{"formula": "Ba3GdInS6", "sg": "R-3c", "xc": "r2SCAN+rVV10", "principal component of the electric field gradient at the sulfur site [×10²¹ V/m²]": 4.74, "η of the EFG at S": 0.17, "magnitude of CQ(S) [MHz]": 7.95, "highest S NQR frequency [MHz]": 3.99}
{"formula": "BaGaAsO", "sg": "P63mc", "xc": "r²SCAN", "principal component of the electric field gradient at the barium site [×10²¹ V/m²]": 8.55, "η of the EFG at Ba": 0.00, "magnitude of CQ(Ba) [MHz]": 48.8, "highest Ba NQR frequency [MHz]": 24.4, "principal component of the electric field gradient at the gallium site [×10²¹ V/m²]": -5.07, "η of the EFG at Ga": 0.00}
{"formula": "CsRb4CuO2Se", "sg": "P4/mmm", "xc": "r2SCAN+rVV10", "principal component of the electric field gradient at the cesium site [×10²¹ V/m²]": -15.4, "η of the EFG at Cs": 0.00, "magnitude of CQ(Cs) [MHz]": 1.28, "highest Cs NQR frequency [MHz]": 0.274, "principal component of the electric field gradient at the rubidium site [×10²¹ V/m²]": -12.1, "η of the EFG at Rb": 0.10}
{"formula": "Nb3NiRu2", "sg": "Cmmm", "xc": "r²SCAN", "principal component of the electric field gradient at the nickel site [×10²¹ V/m²]": 2.70, "η of the EFG at Ni": 0.51, "magnitude of CQ(Ni) [MHz]": 10.6, "highest Ni NQR frequency [MHz]": 5.51}
{"formula": "LaGaSn", "sg": "Cc", "xc": "r²SCAN", "principal component of the electric field gradient at the lanthanum site [×10²¹ V/m²]": -1.88, "η of the EFG at La": 0.64, "magnitude of CQ(La) [MHz]": 9.38, "highest La NQR frequency [MHz]": 1.92, "principal component of the electric field gradient at the gallium site [×10²¹ V/m²]": -1.30, "η of the EFG at Ga": 0.74}
{"formula": "ScGaAl2O6", "sg": "C2/c", "xc": "r²SCAN", "principal component of the electric field gradient at the scandium site [×10²¹ V/m²]": 2.83, "η of the EFG at Sc": 0.45, "magnitude of CQ(Sc) [MHz]": 15.1, "highest Sc NQR frequency [MHz]": 3.16, "principal component of the electric field gradient at the gallium site [×10²¹ V/m²]": -8.11, "η of the EFG at Ga": 0.35}
{"formula": "CaAuCdIn", "sg": "Cmc21", "xc": "r²SCAN", "principal component of the electric field gradient at the calcium site [×10²¹ V/m²]": 2.48, "η of the EFG at Ca": 0.50, "magnitude of CQ(Ca) [MHz]": 2.45, "highest Ca NQR frequency [MHz]": 0.510, "principal component of the electric field gradient at the cadmium site [×10²¹ V/m²]": -4.17, "η of the EFG at Cd": 0.35}
{"formula": "La6RhBi2", "sg": "P-62m", "xc": "r2SCAN+rVV10", "principal component of the electric field gradient at the rhodium site [×10²¹ V/m²]": 11.2, "η of the EFG at Rh": 0.34, "principal component of the electric field gradient at the bismuth site [×10²¹ V/m²]": 4.15, "η of the EFG at Bi": 0.96, "magnitude of CQ(Bi) [MHz]": 42.4, "highest Bi NQR frequency [MHz]": 6.51}
{"formula": "MnCoGe", "sg": "P-62m", "xc": "r²SCAN", "principal component of the electric field gradient at the manganese site [×10²¹ V/m²]": -1.12, "η of the EFG at Mn": 0.56, "magnitude of CQ(Mn) [MHz]": 8.93, "highest Mn NQR frequency [MHz]": 2.54, "principal component of the electric field gradient at the cobalt site [×10²¹ V/m²]": 3.95, "η of the EFG at Co": 0.62}
{"formula": "HfFe3B2", "sg": "P6/mmm", "xc": "r²SCAN", "principal component of the electric field gradient at the boron site [×10²¹ V/m²]": -1.17, "η of the EFG at B": 0.00, "magnitude of CQ(B) [MHz]": 1.15, "highest B NQR frequency [MHz]": 0.573}
{"formula": "La3FeGaS7", "sg": "P63", "xc": "r²SCAN", "principal component of the electric field gradient at the gallium site [×10²¹ V/m²]": -0.97, "η of the EFG at Ga": 0.24, "magnitude of CQ(Ga) [MHz]": 4.00, "highest Ga NQR frequency [MHz]": 2.02}
{"formula": "K3Cd2PdF9", "sg": "P-3m1", "xc": "r²SCAN", "principal component of the electric field gradient at the cadmium site [×10²¹ V/m²]": -0.41, "η of the EFG at Cd": 0.25}